First-principles data

* the gas-phase reaction LaCp2(NHtBu) → LaCp2 + NHtBu: CCSD(T)//PBE0-D3(BJ) (remark: not checked against measurements; a large T1 diagnostic) bond dissociation enthalpy at 298 K 377.2 kJ mol⁻¹
* bare Cu(111), trimethylaluminium adsorbed, 0.88 nm² cell: r2SCAN+rVV10 nearest-neighbour distance from the molecule's Al to surface Cu 2.52 angstrom, nearest-neighbour distance from the molecule's C to surface Cu 2.20 angstrom, maximum relative elongation of the molecule's Al–C bonds on adsorption 9 %
* hydroxylated (-111) surface of monoclinic ZrO2, with 4.5 bridging OH groups per nm², reaction O-[C3H9Si]* + MoO2Cl2 → O-MoO2Cl* + [C3H9Si]Cl at a full inhibitor layer of (dimethylamino)trimethylsilane (bound by SiMe3(NMe2) + H* → SiC3H9* + C2H7N; 3.0 per nm²), less one molecule per cell,, surface cell area 1.33 nm²: r2SCAN+rVV10 (remark: not checked against measurements) TS energy relative to separated reactants -0.63 eV, activation energy Ea referenced to the adsorbed state 1.31 eV, energy of the adsorbed products relative to the separated reactants -2.13 eV, ΔE_rxn (separated reactants → separated products) -1.24 eV
* gas-phase reaction Y(vinyl)Cl2 → YCl2 + vinyl: a collision-limit estimate on CCSD(T)//PBE0-D3(BJ) (remark: not checked against measurements) upper-bound log10 k(p→∞) at 200 °C, with k in s⁻¹ -19.5, upper-bound log10 k(p→∞) at 300 °C, with k in s⁻¹ -12.8, upper-bound log10 k(p→∞) at 400 °C, with k in s⁻¹ -8.2
* gaseous Ti(OEt)⁻, triplet, anion of: ethoxotitanium: ωB97X-D3(BJ) ZPE correction 1.876 eV
* H-covered Si(001)-2×1, reaction BCl3(g) + H* → BCl2* + HCl(g) (exchange with a surface group; the two bonds swap partners) at a surface Ge atom next to Ge, 2.36 nm² supercell: HSE06-D3(BJ)//r2SCAN+rVV10 (remark: not checked against measurements) Ea (relative to the adsorbed state) 1.38 eV, transition state energy with respect to the isolated reactants 1.03 eV, Eb,rev referenced to the adsorbed products 0.82 eV, maximum uphill energy along the full pathway through desorption, from any state to any later one 1.38 eV
* Σ83 (119)[1-10] symmetric tilt grain boundary in fcc Ir: LAK + Landauer transport (remark: the same calculation in r2SCAN missed its lab check) resistance–area product (RA) 0.603 fΩ m², mean electron reflection probability 54.6 %, Landauer conductance per unit cross-sectional area 0.9055 ×10¹⁵ S/m²
* zinc blende GaN with Zn on 12.5% of the cation sites and Zr on 12.5% of the cation sites, stress-free, one quasi-random Ga36Zn6Zr6N48 cell: HSE06 on r2SCAN+rVV10 geometries (remark: this method missed its lab check) calculated band gap (counting any defect levels) 2.7 eV